Simulation summary

At the a collision-limit estimate on ωB97M-V//PBE0-D3(BJ) level, the gas-phase reaction YCp2(OtBu) → YCp2 + OtBu (remark: not checked against measurements) shows an upper bound on log10(k∞/s⁻¹) at 200 °C of -35.5, an upper bound on log10(k∞/s⁻¹) at 300 °C of -25.9 and an upper bound on log10(k∞/s⁻¹) at 400 °C of -19.2.
At the a collision-limit estimate on r2SCAN-D4//PBE0-D3(BJ) level, the gas-phase reaction [AlH2(OtBu)]2 → 2 AlH2(OtBu) (remark: not checked against measurements) shows an upper bound on log10(k∞/s⁻¹) at 200 °C of -8.1, an upper bound on log10(k∞/s⁻¹) at 300 °C of -3.1 and an upper bound on log10(k∞/s⁻¹) at 400 °C of 0.5.
At the a collision-limit estimate on r2SCAN-D4//PBE0-D3(BJ) level, the gas-phase reaction Hf(OEt)4 → Hf(OEt)3 + OEt (remark: not checked against measurements) shows an upper bound on log10(k∞/s⁻¹) at 200 °C of -30.9, an upper bound on log10(k∞/s⁻¹) at 300 °C of -22.0 and an upper bound on log10(k∞/s⁻¹) at 400 °C of -15.7.
At the a collision-limit estimate on ωB97M-V//PBE0-D3(BJ) level, the gas-phase reaction Sr(triaz)2 → Sr(triaz) + triaz (triaz: 1,3-diisopropyltriazenido) (remark: not checked against measurements) shows an upper bound on log10(k∞/s⁻¹) at 200 °C of -25.0, an upper bound on log10(k∞/s⁻¹) at 300 °C of -17.0 and an upper bound on log10(k∞/s⁻¹) at 400 °C of -11.4.
According to a collision-limit estimate on r2SCAN-D4//PBE0-D3(BJ), the gas-phase reaction Lu(NEtMe)3 → Lu(NEtMe)2 + NEtMe (remark: not checked against measurements) has an upper bound on log10(k∞/s⁻¹) at 200 °C of -15.6, an upper bound on log10(k∞/s⁻¹) at 300 °C of -9.2 and an upper bound on log10(k∞/s⁻¹) at 400 °C of -4.7.
At the a collision-limit estimate on r2SCAN-D4//PBE0-D3(BJ) level, the gas-phase reaction AlHCl2 → AlHCl + Cl (remark: not checked against measurements) shows an upper bound on log10(k∞/s⁻¹) at 200 °C of -36.6, an upper bound on log10(k∞/s⁻¹) at 300 °C of -27.3 and an upper bound on log10(k∞/s⁻¹) at 400 °C of -20.7.
At the a collision-limit estimate on r2SCAN-D4//PBE0-D3(BJ) level, the gas-phase reaction Zr(NMe2)3(OtBu) → Zr(NMe2)2(OtBu) + NMe2 (remark: not checked against measurements) shows an upper bound on log10(k∞/s⁻¹) at 200 °C of -17.5, an upper bound on log10(k∞/s⁻¹) at 300 °C of -10.9 and an upper bound on log10(k∞/s⁻¹) at 400 °C of -6.4.
According to a collision-limit estimate on r2SCAN-D4//PBE0-D3(BJ), the gas-phase reaction PH2Me → PH2 + Me (remark: not checked against measurements) has an upper bound on log10(k∞/s⁻¹) at 200 °C of -12.4, an upper bound on log10(k∞/s⁻¹) at 300 °C of -7.1 and an upper bound on log10(k∞/s⁻¹) at 400 °C of -3.4.
According to a collision-limit estimate on PBE0-D3(BJ), the gas-phase reaction AlH2(hmds) → AlH2 + hmds (hmds: bis(trimethylsilyl)amido) (remark: not checked against measurements) has an upper bound on log10(k∞/s⁻¹) at 200 °C of -29.7, an upper bound on log10(k∞/s⁻¹) at 300 °C of -21.1 and an upper bound on log10(k∞/s⁻¹) at 400 °C of -15.1.
According to a collision-limit estimate on CCSD(T)//PBE0-D3(BJ), the gas-phase reaction SiH2(thf) → SiH2 + THF (thf: tetrahydrofuran) (remark: not checked against measurements) has an upper bound on log10(k∞/s⁻¹) at 200 °C of 7.6, an upper bound on log10(k∞/s⁻¹) at 300 °C of 9.3 and an upper bound on log10(k∞/s⁻¹) at 400 °C of 10.5.
At the a collision-limit estimate on ωB97M(2)//PBE0-D3(BJ) level, the gas-phase reaction Ir(EtCp)(C2H4)2 → Ir(C2H4)2 + EtCp (remark: not checked against measurements; far from the other functionals) shows an upper bound on log10(k∞/s⁻¹) at 200 °C of -23.8, an upper bound on log10(k∞/s⁻¹) at 300 °C of -16.1 and an upper bound on log10(k∞/s⁻¹) at 400 °C of -10.7.
At the a collision-limit estimate on ωB97M-V//PBE0-D3(BJ) level, the gas-phase reaction BCl2(NC4H8) → BCl2 + NC4H8 (NC4H8: pyrrolidino) (remark: not checked against measurements) shows an upper bound on log10(k∞/s⁻¹) at 200 °C of -38.7, an upper bound on log10(k∞/s⁻¹) at 300 °C of -28.5 and an upper bound on log10(k∞/s⁻¹) at 400 °C of -21.3.
According to a collision-limit estimate on r2SCAN-D4//PBE0-D3(BJ), the gas-phase reaction Ru(allyl)2(CO)2 → Ru(allyl)2(CO) + CO (remark: not checked against measurements) has an upper bound on log10(k∞/s⁻¹) at 200 °C of -0.5, an upper bound on log10(k∞/s⁻¹) at 300 °C of 2.8 and an upper bound on log10(k∞/s⁻¹) at 400 °C of 5.0.
According to a collision-limit estimate on ωB97M-V//PBE0-D3(BJ), the gas-phase reaction Ca(OEt)2 → Ca(OEt) + OEt (remark: not checked against measurements) has an upper bound on log10(k∞/s⁻¹) at 200 °C of -26.0, an upper bound on log10(k∞/s⁻¹) at 300 °C of -18.2 and an upper bound on log10(k∞/s⁻¹) at 400 °C of -12.8.
At the a collision-limit estimate on ωB97M-V//PBE0-D3(BJ) level, the gas-phase reaction AlMe3(NHMe2) → AlMe3 + HNMe2 (remark: not checked against measurements) shows an upper bound on log10(k∞/s⁻¹) at 200 °C of 6.0, an upper bound on log10(k∞/s⁻¹) at 300 °C of 8.1 and an upper bound on log10(k∞/s⁻¹) at 400 °C of 9.6.
According to a collision-limit estimate on r2SCAN-D4//PBE0-D3(BJ), the gas-phase reaction Te(iBu)Cl → TeCl + iBu (remark: not checked against measurements; spin-orbit coupling is treated only roughly) has an upper bound on log10(k∞/s⁻¹) at 200 °C of -3.2, an upper bound on log10(k∞/s⁻¹) at 300 °C of 0.7 and an upper bound on log10(k∞/s⁻¹) at 400 °C of 3.4.
According to a collision-limit estimate on CCSD(T)//PBE0-D3(BJ), the gas-phase reaction [CaI2]2 → 2 CaI2 (remark: not checked against measurements) has an upper bound on log10(k∞/s⁻¹) at 200 °C of -4.2, an upper bound on log10(k∞/s⁻¹) at 300 °C of -0.4 and an upper bound on log10(k∞/s⁻¹) at 400 °C of 2.3.
According to a collision-limit estimate on CCSD(T)//PBE0-D3(BJ), the gas-phase reaction Sn(acac)2 → Sn(acac) + acac (acac: acetylacetonato) (remark: not checked against measurements) has an upper bound on log10(k∞/s⁻¹) at 200 °C of -17.8, an upper bound on log10(k∞/s⁻¹) at 300 °C of -11.1 and an upper bound on log10(k∞/s⁻¹) at 400 °C of -6.4.
At the a collision-limit estimate on ωB97M-V//PBE0-D3(BJ) level, the gas-phase reaction BMe2(NiPr2) → BMe2 + NiPr2 (remark: not checked against measurements) shows an upper bound on log10(k∞/s⁻¹) at 200 °C of -34.4, an upper bound on log10(k∞/s⁻¹) at 300 °C of -24.7 and an upper bound on log10(k∞/s⁻¹) at 400 °C of -18.0.
At the a collision-limit estimate on PBE0-D3(BJ) level, the gas-phase reaction GeCl3(StBu) → GeCl3 + StBu (remark: not checked against measurements) shows an upper bound on log10(k∞/s⁻¹) at 200 °C of -12.8, an upper bound on log10(k∞/s⁻¹) at 300 °C of -7.1 and an upper bound on log10(k∞/s⁻¹) at 400 °C of -3.1.
According to a collision-limit estimate on PBE0-D3(BJ), the gas-phase reaction [Mg(iBu)2]2 → 2 Mg(iBu)2 (remark: not checked against measurements) has an upper bound on log10(k∞/s⁻¹) at 200 °C of 7.3, an upper bound on log10(k∞/s⁻¹) at 300 °C of 9.5 and an upper bound on log10(k∞/s⁻¹) at 400 °C of 11.0.
According to a collision-limit estimate on r2SCAN-D4//PBE0-D3(BJ), the gas-phase reaction [ZnH(NEt2)]2 → 2 ZnH(NEt2) (remark: not checked against measurements) has an upper bound on log10(k∞/s⁻¹) at 200 °C of 5.6, an upper bound on log10(k∞/s⁻¹) at 300 °C of 8.0 and an upper bound on log10(k∞/s⁻¹) at 400 °C of 9.6.
At the a collision-limit estimate on CCSD(T)//PBE0-D3(BJ) level, the gas-phase reaction Co(CF3)(CO)4 → Co(CF3)(CO)3 + CO (remark: not checked against measurements; a ground state's spin is unsure; a large T1 diagnostic) shows an upper bound on log10(k∞/s⁻¹) at 200 °C of 3.9, an upper bound on log10(k∞/s⁻¹) at 300 °C of 6.5 and an upper bound on log10(k∞/s⁻¹) at 400 °C of 8.4.
According to a collision-limit estimate on ωB97M-V//PBE0-D3(BJ), the gas-phase reaction V(NtBu)(NMe2)3 → V(NtBu)(NMe2)2 + NMe2 (remark: not checked against measurements; unsure, as CCSD(T) disagrees) has an upper bound on log10(k∞/s⁻¹) at 200 °C of -8.8, an upper bound on log10(k∞/s⁻¹) at 300 °C of -3.7 and an upper bound on log10(k∞/s⁻¹) at 400 °C of -0.1.
At the a collision-limit estimate on PBE0-D3(BJ) level, the gas-phase reaction W(CO)3 → W(CO)2 + CO (remark: not checked against measurements) shows an upper bound on log10(k∞/s⁻¹) at 200 °C of -12.4, an upper bound on log10(k∞/s⁻¹) at 300 °C of -6.9 and an upper bound on log10(k∞/s⁻¹) at 400 °C of -3.1.
At the a collision-limit estimate on CCSD(T)//PBE0-D3(BJ) level, the gas-phase reaction CoCp(CO)(NH3) → CoCp(NH3) + CO (remark: not checked against measurements; a ground state's spin is unsure; the program warned about an electronic state) shows an upper bound on log10(k∞/s⁻¹) at 200 °C of 3.9, an upper bound on log10(k∞/s⁻¹) at 300 °C of 6.2 and an upper bound on log10(k∞/s⁻¹) at 400 °C of 7.8.
According to a collision-limit estimate on PBE0-D3(BJ), the gas-phase reaction Ga(triaz)3 → Ga(triaz)2 + triaz (triaz: 1,3-diisopropyltriazenido) (remark: not checked against measurements) has an upper bound on log10(k∞/s⁻¹) at 200 °C of -15.0, an upper bound on log10(k∞/s⁻¹) at 300 °C of -8.4 and an upper bound on log10(k∞/s⁻¹) at 400 °C of -3.8.
At the a collision-limit estimate on PBE0-D3(BJ) level, the gas-phase reaction Ti(NMe2)3(dmp) → Ti(NMe2)3 + dmp (dmp: 3-dimethylaminopropyl) (remark: not checked against measurements) shows an upper bound on log10(k∞/s⁻¹) at 200 °C of -6.6, an upper bound on log10(k∞/s⁻¹) at 300 °C of -1.7 and an upper bound on log10(k∞/s⁻¹) at 400 °C of 1.8.
According to a collision-limit estimate on r2SCAN-D4//PBE0-D3(BJ), the gas-phase reaction GaH2(OMe) → GaH2 + OMe (remark: not checked against measurements) has an upper bound on log10(k∞/s⁻¹) at 200 °C of -22.9, an upper bound on log10(k∞/s⁻¹) at 300 °C of -15.7 and an upper bound on log10(k∞/s⁻¹) at 400 °C of -10.8.
At the a collision-limit estimate on r2SCAN-D4//PBE0-D3(BJ) level, the gas-phase reaction Sr(OMe)2 → Sr(OMe) + OMe (remark: not checked against measurements) shows an upper bound on log10(k∞/s⁻¹) at 200 °C of -22.9, an upper bound on log10(k∞/s⁻¹) at 300 °C of -15.9 and an upper bound on log10(k∞/s⁻¹) at 400 °C of -11.1.
At the a collision-limit estimate on PBE0-D3(BJ) level, the gas-phase reaction ZnCl(hmds) → ZnCl + hmds (hmds: bis(trimethylsilyl)amido) (remark: not checked against measurements) shows an upper bound on log10(k∞/s⁻¹) at 200 °C of -21.0, an upper bound on log10(k∞/s⁻¹) at 300 °C of -13.9 and an upper bound on log10(k∞/s⁻¹) at 400 °C of -9.0.
According to a collision-limit estimate on ωB97M-V//PBE0-D3(BJ), the gas-phase reaction SeBr → Se + Br (remark: not checked against measurements) has an upper bound on log10(k∞/s⁻¹) at 200 °C of -9.0, an upper bound on log10(k∞/s⁻¹) at 300 °C of -4.8 and an upper bound on log10(k∞/s⁻¹) at 400 °C of -1.9.